1. a-InGaZnO (In:Ga:Zn = 2:3:1), O atom (neighbours Ga at 1.88 Å (which has 4 O), Ga at 1.88 Å (4 O), Ga at 1.89 Å (5 O)), sample 3, generated by quenching, no defect introduced, smeared by 1 eV, energy axis anchored to the peak position measured for ZnO: r2SCAN with half a core hole (remark: such values missed their lab check; a learned potential made the glass) onset of the O K-edge absorption (where the cross-section reaches 0.25 Mb) 532.95 eV, centroid of the O K-edge absorption (over 528 to 548 eV) 539.31 eV, peak energy of the O K-edge absorption (1st of 2 peaks) 535.3 eV, peak energy of the O K-edge absorption (2nd of 2 peaks) 537.3 eV
2. OH-terminated anatase TiO2(001) (4.7 terminal OH nm⁻²), surface O atom (bonded to H and 2 Ti; 1.2 Å below the adsorbate-free surface's top heavy atom) beside intact adsorbed SiF4, at a coverage of 0.78/nm²: PBEsol ΔSCF on r2SCAN+rVV10 geometries (remark: its lab check passed, but had no case like this; the real surface's full reconstruction is left out) core-level O 1s binding energy (from the vacuum level of the adsorbate-free surface, calibrated to one measured line) 536.99 eV, core-level O 1s binding-energy shift (relative to the substrate's own line) 1.30 eV
3. V_Si near the interface of HfO2 over SiO2 on Si(110), 2.7 Å into the Si from interface 4, the lower (110) face of Si against SiO2, at a site bonded to 4 Si, Fermi level at the VBM of Si, against Si: HISS (remark: one site in one model; not checked against measurements) formation energy (charge -1) 4.56 eV, formation energy (charge -2) 6.06 eV
4. clean GaP (110), neutral Be atom on Ga's site, surface supercell of 1.25 nm²: r2SCAN+rVV10 (remark: this method missed its lab check) segregation energy from the sixth atomic layer to the top atomic layer (negative if favourable) -0.08 eV, segregation energy from the sixth atomic layer to the second atomic layer (negative if favourable) 0.06 eV, segregation energy from the sixth atomic layer to the third atomic layer (negative if favourable) -0.04 eV, segregation energy from the sixth atomic layer to the fourth atomic layer (negative if favourable) -0.03 eV